PBE0-D3(BJ) gives the gas-phase reaction SnCl3(hfac) → SnCl3 + hfac (hfac: hexafluoroacetylacetonato) a shortest Sn–O bond distance to the departing ligand in the reactant of 2.073 angstrom, a d_max(Sn-O) to the leaving ligand in the reactant of 2.192 angstrom, a total WMBO to the leaving ligand of 0.79, a q_Bader(LG), reactant (LG = leaving group) of -0.67 e and a D_e to unrelaxed fragments of 343 kJ/mol.
scalar-relativistic MP2 predicts that an isolated pair of neutral Sn and Sb atoms (lowest electronic state found, relative to the separate atoms) (remark: not checked against measurements) has an energy relative to the separated atoms at R = 0.9 Å of 467.2 eV, an energy relative to the separated atoms at R = 1 Å of 295.9 eV, an energy relative to the separated atoms at R = 1.1 Å of 187.5 eV, an energy relative to the separated atoms at R = 1.2 Å of 119.8 eV, an energy relative to the separated atoms at R = 1.3 Å of 77.37 eV and an energy relative to the separated atoms at R = 1.4 Å of 50.34 eV.
transition-state theory on r2SCAN+rVV10 predicts that the reaction [C6H5N]H* + Mo(NMe2)4 → [C6H5N]Mo(NMe2)3* + HNMe2 (Mo(NMe2)4 = tetrakis(dimethylamido)molybdenum) at a full inhibitor layer of aniline (bound by aniline → C6H6N* + ½ H2; 2.6 per nm²) on bare Mo(110) (1.54 nm² cell, gas at 10 Pa) (remark: not checked against measurements; with estimated vibrations) has an Arrhenius activation energy E_a with the adsorbed state as initial state, T = 250 °C of 1.58 eV, a log10 A (s⁻¹), reaction from the adsorbed state, 250 °C of 9.4, a common logarithm of the forward reaction rate coefficient (per second, from the adsorbed state) at 250 °C of -5.8, a log k_b (base 10, backward reaction, s⁻¹) at 250 °C of 1.7 and a log10 of the reactive sticking coefficient at 250 °C of -18.2.
CCSD(T)//ωB97X-D3(BJ) predicts that H atom loss from gaseous CH3Cl to form CH2Cl (remark: not checked against measurements) has a BDE(0 K) of 4.21 eV.
r2SCAN predicts that Ir Σ5 (001) twist GB (fcc) with Al (lowest-energy site, one solute atom per 0.74 nm²) has a shortest Al-Ir distance from the solute of 2.47 angstrom, a net Bader charge of the Al solute of 2.25 e and a site volume of the Al solute from Voronoi tessellation of 14.9 Å3.
r2SCAN gives an O vacancy that has trapped two H in amorphous In–Zn oxide of composition In:Zn = 1:3 (remark: a learned potential made the glass; not checked against measurements) a standard deviation over sites of the lowest single-hop migration barrier for H moving between metal atoms, charge state 0 of 0.23 eV.
optB88-vdW//rev-vdW-DF2 gives the reaction Rh(cyclo[CH2CHCHCHCHCH])* → Rh* + cyclo[CH2CHCHCHCHCH]* on Rh(111) (remark: this method puts whole depositions too far uphill) a reaction energy relative to isolated adsorbed species, without coadsorbate interactions of -0.01 eV.
HSE06 gives P42/nmc-phase Hf0.5Zr0.5O2 whose cation sites are 3.12% Sr and whose O sites are 1.56% vacant, the vacancies compensating the dopant (zero stress, one Zr16Hf15SrO63 special quasirandom structure (SQS)) (remark: the same calculation in r2SCAN+rVV10 missed its lab check; the tetragonal cell is distorted, and is tetragonal only on average; functionals disagree widely) a mean static k value at fixed strain of 31.5, a lowest principal clamped static permittivity ε^S of 21.3, an intermediate principal clamped static permittivity ε^S of 34.9 and a largest principal static relative permittivity ε^S of 38.4.
HSE06 gives a gallium–oxygen divacancy (V_Ga–V_O) in monoclinic Ga2O3 (ground-state structure at each charge state q) (remark: the supercell may bias an open shell's anisotropy; not checked against measurements) an algebraically smallest eigenvalue of P_ij, the elastic dipole tensor, in the 0 charge state (positive if the crystal expands) of -9.2 eV, an intermediate eigenvalue of the elastic dipole tensor in charge state 0 (positive for lattice expansion) of -5.7 eV and a P_1 in the 0 charge state (elastic dipole principal values ordered P_1 ≥ P_2 ≥ P_3, positive for dilatation of the crystal) of 3.1 eV.
r2SCAN+rVV10 gives a Hf atom (in C8H25HfN4; bonded to 4 N, and to 2 O of the surface) of reacted Hf(NMe2)4 (turned into C8H25HfN4 (with H from the slab, on O and Ti)) on (001)-oriented anatase TiO2 after surface hydroxylation (4.7 × 10¹⁴ terminal OH groups/cm²) (areal coverage of 0.78 per square nanometer) (remark: the real surface's full reconstruction is left out; other products may be lower) a d_min(Hf–N) of 2.02 angstrom, a distance from Hf to its farthest bonded N neighbor of 2.50 angstrom, a shortest Hf–O bond length to the surface of 2.19 angstrom, a largest Hf(adsorbate)–O(surface) bond distance of 2.23 angstrom and a perpendicular height above the outermost heavy atom of the adsorbate-free substrate of 1.2 angstrom.
r2SCAN predicts that a free-standing 1.81 nm thick (110) film of MoSi2 [I4/mmm] (8 atomic layers, with 5.6 F atoms/nm² adsorbed in an ordered layer on the top face, 300 K, current along [1-10]) (remark: not checked against measurements) has a ballistic conductance per unit width G/W of 5.27 G₀/nm, a Sharvin conductance per unit cross section G_Sh/A of 0.225 ×10¹⁵ S/m², a per-area ballistic conductance ratio (G/A)/(G/A)_bulk of 2.00, a conductivity relative to bulk at the same constant relaxation time of 1.28 and a fraction of the adsorbate-free film's ballistic conductance along the same lattice direction of 0.852.
BEEF-vdW on rev-vdW-DF2 geometries gives an ordered monolayer of the alcohol C12H26O (R-OH → RO* + H*, R = dodecyl, H* on a surface anion) on alpha-phase Al2O3 with a clean exposed (0001) plane (3.41 × 10¹⁴ molecules/cm², 2 per cell) (remark: not checked against measurements) an energy change per molecule on reaction of the gas with the uncoated surface (negative if energy is released) of -2.31 eV.
LC-ωPBE-D3(BJ)/SMD//B3LYP-D4 with no outer waters predicts that the aqueous conversion of [Ni(C6H4O2)(OH)(H2O)3]⁻ (octahedral, triplet, ligand bound by 2 phenolic O) to [Ni(C6H4O2)(OH)(H2O)]⁻ (tetrahedral, triplet, ligand bound by 2 phenolic O) (balanced by liquid water; ligand, in any protonation state: catecholate) (remark: not checked against measurements) has a standard Gibbs energy change at 25 °C of -4.0 kJ/mol.
ωB97M-V/SMD//B3LYP-D4 predicts that the aqueous-phase peracetic acid oxidation of the Ge-Si bond in a Ge(OH)3-SiH3 cluster representing SiGe (microsolvated by 3 additional H2O, c(etchant) = 1 mol/L, oxidation in multiple steps) (remark: this method missed its lab check; ωB97M-V's barriers for Ge and SiGe are far above those from measured etch rates) has a largest free energy barrier at 25 °C measured from the reactants or any preceding minimum of 75.3 kJ/mol, a log10 of the pseudo-first-order Eyring rate constant per bond in s⁻¹ at 25 °C and 1 mol/L etchant of -0.4 and an Eyring log(k_2/M⁻¹ s⁻¹) per bond at 25 °C and infinite dilution of -0.4.
RPBE//rev-vdW-DF2 gives Al(CH3)3Cl adsorbed on Al-terminated RuAl(100) (remark: the same calculation in rev-vdW-DF2 missed its lab check; an adsorbate has partly split) a ΔE_form (ref. Al(s), CH4(g), HCl(g), H2(g)) of 0.16 eV.
ωB97X-D3(BJ) gives the pre-reactive complex in the gas-phase insertion reaction of RhCl3 with SiCl2 to give Rh(SiCl3)Cl2 (singlet state) a distance between the Rh and Cl atoms whose bond is broken in the reaction of 2.24 angstrom, a bond order (Mayer) of the Rh–Cl bond broken on going from reactants to products of 0.78, a Rh–Si separation for the bond created by the reaction of 2.93 angstrom, a MBO(Rh–Si) for the bond formed during the reaction of 0.08, a Si–Cl separation for the bond created by the reaction of 2.34 angstrom and a MBO(Si–Cl) for the bond formed during the reaction of 0.68.
r2SCAN with HSE06 band edges predicts that an interstitial As atom (As_i) in bixbyite In2O3 [Ia-3] (remark: a lower state may be missing; an unsure finite-size correction) has a zero-phonon line (ZPL) for electron capture at q = +5 of 1.83 eV, a lattice relaxation energy for electron capture by the +5 charge state of 0.54 eV and a PL FWHM (300 K, electron capture, initial charge +5) of 0.40 eV.
LDA gives orthorhombic Pca2_1 Hf0.5Zr0.5O2 with Y and Ti on 6.25% and 3.12% of the cation sites and compensating V_O on 1.56% of the O sites (mechanically free, single Zr15Hf14Y2TiO63 SQS, monodomain, long axis as 1, polarization as 3, sign of P taken from the fluorite reference) (remark: not checked against measurements) a piezoelectric coefficient e33 of -1.32 C m⁻², a piezoelectric coefficient e31 of -0.85 C m⁻², a piezoelectric coefficient e32 of -1.30 C m⁻², a piezoelectric coefficient e15 of -0.06 C m⁻² and a piezoelectric coefficient e24 of 0.80 C m⁻².
r2SCAN+rVV10 gives an antiparallel bilayer of SnSe2 with its upper layer shifted 5/12 of the cell's long diagonal from AbC CbA stacking (under a vertical pressure of 1 GPa, sites lettered from the bottom, anions in capitals, AbC AcB is at 1/3) (remark: not checked against measurements) an energy (enthalpy) change on going from AbC AcB to this stacking of 17.13 meV per unit cell, an interlayer separation measured between the facing planes of atoms of 2.999 angstrom and an electrostatic potential offset between vacuum plateaus (top minus bottom) of 20.2 mV.
rev-vdW-DF2 with HSE06 band edges gives a P atom occupying a N lattice site (P_N) in alpha-Si3N4 (Wyckoff 6c, CN = 3 (Si), d_avg = 1.73 Å, μ_i = μ_i(elemental phase)) (remark: not converged with the cell's size; not checked against measurements) a defect formation energy with E_F halfway between the VBM and CBM of 4.79 eV and a ground-state defect charge for E_F − E_V = E_g/2 of 0.00 e.
a mean-field microkinetic model on optB88-vdW//rev-vdW-DF2 (worse than guessing on published processes) predicts that thermal ALD of CoAl on Al/Co-terminated CoAl(110) from Co(Me-amd)2, then AlH3(N(CH3)3) (doses: 10 Pa for 2 s then 100 Pa for 10 s, with 5 s purges, Me-amd: N,N'-dimethylacetamidinate) (remark: this model missed its lab check; the model has no sink for the precursor's carbon, so any that stays limits growth; the cycles deposit an excess of the co-reactant's metal, off the film's composition, with solid AlN favoured; the co-reactant alone keeps depositing its own metal) has a net Al GPC at 100 °C of 1.4e+06 atoms/nm², a net Co GPC at 100 °C of 1.8 atoms/nm², a net Al GPC at 200 °C of 220000 atoms/nm² and a net Co GPC at 200 °C of 1.2 atoms/nm².
RPBE//rev-vdW-DF2 gives AlCp adsorbed on Al-terminated Al3Ta(110) (remark: the same calculation in rev-vdW-DF2 missed its lab check) a formation energy (against AlCp(g)) of -0.60 eV and an E_f [reference phases: Al(s), CH4(g), H2(g)] of 6.62 eV.
ωB97X-D3(BJ) gives gaseous Nb(NH2)4 (name: tetraamidoniobium) a Hirshfeld charge on Nb of 0.79 e, a Hirshfeld charge per amido ligand of -0.20 e, a Hirshfeld spin on Nb of 0.83 and a Hirshfeld spin on each NH2 group of 0.04.
HSE06-D3(BJ)//r2SCAN+rVV10 predicts that the reaction AlCl* + 2 F* → Al vacancy + AlF2Cl(g) at a top Al atom (originally bonded to 4 F and 2 O) on amorphous AlOF (in a rebuilt form of the surface, 1.39 nm² cell) (remark: not checked against measurements; one site of one small amorphous model) has an etch product desorption energy of 5.32 eV.
ωB97M-V//ωB97X-D3(BJ) gives gaseous GaH3(SMe2) (name: (dimethyl sulfide)trihydridogallium) (remark: not checked against measurements) an ionisation energy (vertical) of 9.86 eV.
ωB97M-V//r2SCAN+rVV10 gives the reaction O-H* + Hf(OtBu)4 → O-Hf(OtBu)3* + tBuOH (Hf(OtBu)4 = tetrakis(tert-butoxo)hafnium) at a full inhibitor layer of acetic acid (bound by AcOH + OH* → C2H3O2* + H2O; 6.7 per nm²), less one molecule per cell, on amorphous HfO2 with 6.7 OH per nm² (1.19 nm² cell) (remark: not checked against measurements; a surface atom is drawn up, over an unknown barrier; one patch of a glass that a learned potential made) a ΔE_rxn (separated reactants → adsorbed products) of -0.73 eV and a reaction energy including product desorption, relative to the separated reactants of -0.36 eV.
rev-vdW-DF2//r2SCAN+rVV10 predicts that the reaction Ru(dmbd)(CO)3 → C9H9O3Ru* + H* (by C-H scission; Ru(dmbd)(CO)3 = tricarbonyl(2,3-dimethylbutadiene)ruthenium) at a full inhibitor layer of pyridine (bound by pyridine → pyridine*; 2.5 per nm²) on bare Ru(0001) slab (supercell area of 1.57 nm²) (remark: not checked against measurements) has a transition-state energy referenced to the reactants at infinite separation of 1.45 eV, an activation energy from the adsorbed state of 2.06 eV, a ΔE_TS, inhibited minus uninhibited surface, each at its best site of 4.63 eV and a ΔE_rxn (separated reactants → adsorbed products) of 0.88 eV.
ωB97M-V//ωB97X-D3(BJ) gives the reaction CF3NF2(g) + e⁻ → CF3(g) + NF2⁺(g) + 2e⁻ (parent molecule: pentafluoromethylamine) a 0 K thermochemical threshold energy of 14.27 eV.
DD-PBE0 on HSE06 geometries predicts that an arsenic–gallium divacancy (V_As–V_Ga) in zinc-blende GaAs [F-43m] (charge +1, spin 1/2, about Cs symmetry, nucleus: Ga with 4 As at 2.45 to 2.47 Å, 2.45 Å from the atom with the most spin) (remark: sensitive to the k-mesh; the isotropic part lacks core polarization) has an A_iso(⁶⁹Ga) of -36.6 MHz and a ⁶⁹Ga anisotropic hyperfine parameter b (A∥ = a + 2b) of 2.69 MHz.
HSE06 on r2SCAN geometries predicts that the intrinsic stacking fault on (111) in ZnS [F-43m] (repeated every 44 Å) has a calculated E_g without the fault of 3.376 eV.
r2SCAN predicts that a single interstitial Zn atom in a-SiO2 (charge state q = +2, electron chemical potential at midgap, average over the cells' most stable sites) (remark: not checked against measurements; a learned potential made the glass) has a solution energy relative to bulk Zn of 2.91 eV and a solution energy relative to an isolated Zn atom of 1.43 eV.
ωB97M-V//ωB97X-D3(BJ) predicts that the gas-phase dissociative electron attachment e⁻ + MnCpF → MnF + Cp⁻ (remark: not checked against measurements) has a 0 K thermochemical threshold energy of 1.57 eV.